amorphous SiO2 on β-Ga2O3(001), Ga atom (bonded to 6 O at 1.91 to 2.23 Å; 3.9 Å into the β-Ga2O3 from the interface) in a stack / PBEsol ΔSCF on HSE06 geometries (remark: atoms' shifts narrowly missed their lab check; one small model of the interface) / ΔEB(Ga 2p) relative to the average inside β-Ga2O3 -0.06 eV / initial-state part of the Ga 2p shift (relative to the mean line inside the β-Ga2O3) -0.18 eV / final-state (screening) part of the Ga 2p shift (relative to the mean line inside the β-Ga2O3) 0.12 eV
amorphous InGaZnO_x (In/Ga/Zn molar ratio 10/1/1), O atom (bonded to 2 In and 1 Ga; 2.77 Å from the defect) at an O vacancy holding one H (charge +1; as H on metal; the missing O was bonded to 3 In; nearest metals In at 1.8 Å, In at 2.2 Å, In at 2.3 Å, In at 3.2 Å and In at 3.6 Å) / DFT-r2SCAN (remark: not checked against measurements; a learned potential made the glass; without the cell's charged background, about 0.2 eV higher per unit of positive charge; with the core hole its sign may differ) / initial-state contribution to the O 1s binding energy shift from the average over O atoms in the defect-free film 0.38 eV / change in the atom's initial-state O 1s binding energy on introducing the defect 0.34 eV
Be-doped InAs (F-43m, 6.25% of In sites substituted, 1.1×10²¹ cm⁻³), neutral dopant repeated periodically, cell clamped at the dopant-free r2SCAN+rVV10 lattice, SO coupling ignored / HSE06 on r²SCAN geometries (remark: not checked against measurements) / hole Fermi energy (Ev − EF) with the acceptors replaced by host atoms and their holes compensated by jellium 0.299 eV
Cl on O's site in amorphous In-Ga oxide (In:Ga = 1:1), Fermi level at the conduction band minimum, against ½Cl2 and ½O2 / DD-PBE0 (remark: a learned potential made the glass; not checked against measurements; some of its traps are shallow in r2SCAN, and may ionise in a larger cell) / SD of E_form over sites (charge state -1) 0.56 eV
cubic ruthenium monoaluminide (Pm-3m, #221), unsupported Ø 1.56 nm nanowire with [111] axial orientation, made, 74 atoms per unit cell, composition Al37Ru37 / RPBE on rescaled r²SCAN geometries (remark: not checked against measurements) / energy per atom relative to the bulk crystal at 0 K 0.484 eV/atom / (E − E_bulk)/A at 0 K (A the nominal surface area) 2.22 J/m²
the aqueous cleavage of the Ge-Si bond of GeH(SiH3)2-SiH3 (a cluster model of SiGe) by water, 3 further explicit waters, in pure water, direct path with no adduct / B3LYP-D4/C-PCM (remark: this method missed its lab check; ωB97M-V's barriers for Ge and SiGe are far above those from measured etch rates) / increase in Gibbs energy at 25 °C across the pair of points setting the barrier in ωB97M-V 207.9 kJ mol⁻¹
Ti2Sn3 (Cmce), r2SCAN structure, axes a < c < b / DFT-PBEsol / Sharvin conductance per unit area through the (001) plane 0.262 ×10¹⁵ S/m² / Sharvin conductance per unit area through the (100) plane 0.233 ×10¹⁵ S/m² / Sharvin conductance per unit area through the (010) plane 0.163 ×10¹⁵ S/m² / Sharvin conductance per unit area through the (110) plane 0.227 ×10¹⁵ S/m² / Sharvin conductance per unit area through the (101) plane 0.248 ×10¹⁵ S/m² / Sharvin conductance per unit area through the (011) plane 0.258 ×10¹⁵ S/m²
gaseous ZrCl3(SMe)⁺, doublet, cation of: trichloro(methanethiolato)zirconium / ωB97X-D3(BJ) / ZPE correction 1.142 eV
gaseous Si(SiMe3)F2, name: difluoro(trimethylsilyl)silicon / ωB97X-D3(BJ) / silicon–silicon distance 2.367 Å / Si(center)–F(ligand) distance 1.615 Å / F-Si-F angle (at the central atom) 105 degrees / F-Si-Si angle (at the central atom) 108 degrees
hydrogenated amorphous silicon carbon nitride (SiCN:H) with 39 at.% H (model composition Si36N22C28H54), reaction Si-N + HCl → Si-Cl + H-N of one molecule with one Si-N bond, at one 1.77 Å bond picked for a low transition state, with the attacked Si bonded to 1 H, 1 N and 2 C, and the leaving N to 1 H and 2 Si at angles of 114° and 121° to the bond, at the transition state / r²SCAN+rVV10 (remark: the glass is a bond-switching model; the highest of 2 saddles; a higher saddle may lie on the way) / imaginary frequency (rest of the glass fixed) 46 cm-1 / Si···N separation of the attacked centre and the leaving atom 1.81 Å / distance between the attacked Si and the Cl of the molecule 3.31 Å / d(Cl_molecule–H_transferred) 1.37 Å / distance between the leaving N and the transferred H 1.74 Å
a-InGaZnO4 obtained at a quenching rate of 3 K ps⁻¹, Ga atom (bonded to 5 O; 3.50 Å from the defect) at an O vacancy (charge 0; the missing O was bonded to 1 In, 1 Ga and 1 Zn; nearest metals Ga at 1.5 Å, Zn at 1.8 Å, In at 1.8 Å, In at 3.4 Å and Zn at 3.4 Å) / DFT-r2SCAN (remark: not checked against measurements; a learned potential made the glass; with the core hole its sign may differ) / initial-state contribution to the Ga 1s binding energy shift from the average over Ga atoms in the defect-free film 0.31 eV / change in the atom's initial-state Ga 1s binding energy on introducing the defect 0.06 eV
Ni at the Cu(111)‖3C-SiC(111) coincidence interface, SiC being Si-terminated, solute at its lowest-energy site, one per 0.72 nm², with SiC strained -1.4% and -1.4% to fit a 13:9 surface-cell match at 13.9° rotation / DFT-r2SCAN (remark: an idealized interface, with no sites tried inside the SiC) / smallest Ni-Si spacing around the Ni solute 2.42 Å / smallest Ni-C spacing around the Ni solute 2.42 Å / smallest Ni-Cu spacing around the Ni solute 2.52 Å / Bader charge on the Ni solute atom -0.07 e / μ_Hirshfeld(Ni solute) 0.00 μB / Ni solute Voronoi volume 12.2 Å3
RhCl(PF3)2 adsorbed on NH-precovered Rh(111) with 3.8 NH per nm², 1.57 nm² surface supercell / rev-vdW-DF2 (remark: it may split as it lands) / nearest-neighbor distance from adsorbate Rh to surface Rh 2.59 Å / shortest Cl–Rh bond length between adsorbate and surface 2.38 Å / Rh–Cl bond length in the adsorbate 2.53 Å / Rh–P bond length in the adsorbate 2.18 Å / d_max(F-P) within the adsorbate 1.60 Å
O vacancy in amorphous HfO2 stack with Pt(111) electrodes, 2.1 Å from the terminating plane of the electrode at interface 2, local bonding 2 Hf + 1 Pt, density per area 9.9×10¹³ cm⁻² / DFT-HSE06 (remark: one site in one model; run without spin) / electron transfer to the electrode from the defect (QTAIM/Bader), number of electrons 0.93
gaseous InMe3(NCMe), name: (acetonitrile)trimethylindium / ωB97M-V without VV10//ωB97X-D3(BJ) (remark: not checked against measurements) / orientationally averaged static electronic polarizability 16.4 Å3
O vacancy plus 2 extra H atoms near the interface between (001)-oriented bixbyite In2O3 and an amorphous Al2O3 overlayer, distance from interface 1 into the amorphous Al2O3: 0.1 Å / HISS (remark: one site in one model; shallow levels aren't counted; the passivant doesn't stay bonded at the defect; the defect moves or rebonds away from this site; includes a wider rearrangement of the stack) / stable defect charge q over the entire band gap of bixbyite-type In2O3 4 e
gas-phase dissociative electron attachment e⁻ + C3H8 → iPr + H⁻, parent molecule: propane / CCSD(T)//ωB97X-D3(BJ) (remark: not checked against measurements) / thermochemical threshold Eth(0 K) 3.43 eV
intermediate of the gas-phase ligand exchange Cu(Me-amd) + Al(CH3)3 → Cu(CH3) + Al(Me-amd)(CH3)2, singlet, with both the old and the new bonds; Me-amd: N,N'-dimethylacetamidinate / ωB97X-D3(BJ) / ΔS(298 K, 1 bar) relative to separated reactants -198.3 J/(mol K) / Cu···Al separation in the additional bonding contact between the reactants 2.42 Å / MBO of the extra Cu–Al bond between the two reactants 0.28 / sum of Hirshfeld atomic charges Σq over the fragment from reactant 1 0.26 e
a-GaZnO (Ga:Zn = 1:5), O atom (bonded to 1 Ga and 2 Zn; 2.99 Å from the defect) at an O vacancy holding two H (charge 0; as two H on metals; the missing O was bonded to 4 Zn; nearest metals Zn at 1.7 Å, Zn at 1.8 Å, Zn at 2.8 Å, Zn at 2.9 Å and Zn at 3.7 Å) / HSE06 on r²SCAN geometries (remark: such values missed their lab check; a learned potential made the glass) / nuclear quadrupole coupling constant C_Q of ¹⁷O 5.14 MHz
amorphous Ta2O5 with 4.7 OH per nm², reaction AcOH* → AcOH at a full inhibitor layer of acetic acid (bound by AcOH + OH* → C2H3O2* + H2O; 3.9 per nm²), 1.27 nm² cell / transition-state theory on r²SCAN+rVV10 (remark: this method missed its lab check on layers' densities and losses; an unconfirmed saddle; one patch of a glass that a learned potential made; the saddle may be that of another motion; the slab has a lower form; with estimated vibrations) / forward Arrhenius activation energy at 250 °C 1.04 eV / common logarithm of the preexponential factor (in s⁻¹) of the forward rate constant at 250 °C 13.5 / log10 k_fwd (k_fwd in s⁻¹) at 250 °C 3.5 / lg(k_rev/s⁻¹), T = 250 °C 4.8
F on O's site in amorphous In-Ga-Zn oxide (In:Ga:Zn = 1:3:2), at an O site originally bonded to Ga at 1.82 Å, Ga at 1.83 Å, Zn at 1.99 Å / HISS (remark: a learned potential made the glass; not checked against measurements; one site in one model) / reaction energy Er for occupying the vacant O site from ½F2 (charge state going from 0 to +1, electron chemical potential at the CBM, negative if downhill) -3.59 eV / reaction energy Er for occupying the vacant O site from ½F2 (charge state going from +2 to +1, electron chemical potential at the CBM, negative if downhill) -6.20 eV
gaseous SnCl3(OMe)⁻, doublet, anion of: trichloro(methoxo)tin / ωB97X-D3(BJ) / ZPE correction 1.203 eV
isolated neutral Li–Cl atom pair, lowest-energy electronic solution found, head-on encounter, energy as ECM / scalar-relativistic CCSD(T) (remark: not checked against measurements) / closest-approach distance at 1 eV 1.350 Å / closest-approach distance at 3 eV 1.285 Å / closest-approach distance at 10 eV 1.134 Å / closest-approach distance at 30 eV 0.893 Å / closest-approach distance at 100 eV 0.594 Å / closest-approach distance at 300 eV 0.4034 Å
Si(CH3)(OH)2–OSiH3 + H3PO4·H3O⁺ (aqueous Si–O cleavage, low-k OSG cluster model), extra explicit H2O: 3, etchant: 1 mol/L, preassociated, mechanism: associative / r²SCAN-D4/SMD//B3LYP-D4 (remark: this method missed its lab check; the change with temperature is unreliable) / base-10 logarithm of the per-bond Eyring rate in s⁻¹ at 80 °C and a pre-associated etchant concentration of 1 mol L⁻¹ 1.3 / base-10 logarithm of the per-bond Eyring rate in s⁻¹ at 160 °C and a pre-associated etchant concentration of 1 mol L⁻¹ 1.4
p(2×2) buckled-dimer reconstruction of clean Si(100), band of the skeletal bend at N bonded to two C and Hf (mixed with the motion of the slab's own bonds; skeletal bend at Hf bonded to three N and two Si; 2 modes per cell) at the reacting site after the step Hf(NEtMe)4 → Hf(NEtMe)3* + NEtMe*, 1.2 nm² supercell / r²SCAN+rVV10 (remark: the product may have lower forms) / intensity-weighted harmonic frequency ΣI_iω_i/ΣI_i 407 cm-1 / vibrational wavenumber in the harmonic approximation with hydrogen exchanged for deuterium 360 cm-1
freestanding (001)-oriented brookite (Pbca) TiO2 film 3 cation layers thick, indices defined for lattice constants 9.2, 5.4, 5.1 Å, nothing adsorbed / LDA on r²SCAN+rVV10 geometries (remark: not checked against measurements; these methods wrongly put other TiO2 phases below rutile) / E_bulk(parent crystal) − E_bulk(rutile, P42/mnm) -31.7 meV per cation
am-SiO2 with a surface OH concentration of 4.1 per nm², C atom (in a molecule with no bond to the surface; bonded to O and Co; one of 6 alike) of intact adsorbed dicobalt hexacarbonyl tert-butylacetylene, coverage 0.69 × 10¹⁴ cm⁻² / r²SCAN ΔSCF on r²SCAN+rVV10 geometries (remark: not checked against measurements; one small patch, and a learned potential made the glass; the surface is metastable, as it has a lower form; less sure, as electrons probably drifted into a level that the hole pulls down) / core-level C 1s binding-energy shift (relative to C bonded to O and Co in gaseous CCTBA) -0.49 eV / final-state (screening) part of the C 1s shift (relative to C bonded to O and Co in gaseous CCTBA) -0.57 eV
OH-terminated a-MoO3 (4.1 OH/nm²) as a model for molybdenum native oxide, reaction OH* + Hacac → acac* + H2O (Hacac = acetylacetone (enol)), cell footprint 1.46 nm², gas pressure set to 10 Pa / transition-state theory on HSE06-D3(BJ)//r²SCAN+rVV10 (remark: r2SCAN+rVV10 missed its lab check on sticking probabilities; one patch of a glass that a learned potential made) / lg(k_rev/s⁻¹), T = 250 °C 12.8 / decadic logarithm of the reaction probability per incident molecule at 250 °C -1.2
NH2- and H-covered AlN(10-10), each outermost Al bearing one NH2 and each outermost N one H, reaction N-H* + N-AlMeCl* → (N)2AlCl* + CH4 (later ligand exchange; following N-H* + AlMe2Cl → N-AlMeCl* + CH4; the grafted Al is bonded to one N and one NH2 of the surface), surface cell area 0.93 nm² / HSE06-D3(BJ)//r²SCAN+rVV10 (remark: r2SCAN+rVV10 missed its lab check on barriers; may be largely strain) / barrier height 1.71 eV / reverse barrier from the adsorbed products 1.19 eV
aqueous [SnCl(OH)3(H2O)2], distorted octahedral, singlet / B3LYP-D4/C-PCM with no outer waters / O-H bond distance (most positive H) 0.973 Å / zero-point vibrational energy 232.4 kJ mol⁻¹ / coordination number of the Sn center 6
dissociative attachment process e + PdF2 → F⁻ + PdF in the gas phase / B2GP-PLYP-D3(BJ)//ωB97X-D3(BJ) (remark: not checked against measurements; a ground state's spin is unsure) / thermochemical threshold Eth(0 K) -0.42 eV
[GeCl(OH)3]⁰(aq), tetrahedral, S = 0 / ωB97M-V/SMD//B3LYP-D4 with 12 explicit outer waters / total charge on the outer waters from IAO population analysis 0.14 e